Calculated properties

solid Cr(C9H10S)(CO)3 (C9H10S has SMILES CC1SCc2ccccc21), molecular crystal, space group P21, 2 formula units per primitive cell / r2SCAN-D4//rev-vdW-DF2 (remark: the same calculation in rev-vdW-DF2 missed its lab check on differences between like compounds; melting and decomposition are ignored; this method overstates metal-organics' vapor pressures, on average over tenfold) / log10 of the vapor pressure in Pa at 25 °C: -2.5 / log10 of the vapor pressure in Pa at 100 °C: 1.3 / log10 of the vapor pressure in Pa at 150 °C: 3.1 / log10 of the vapor pressure in Pa at 200 °C: 4.5 / T_sub at a vapor pressure of 1 Torr: 394 K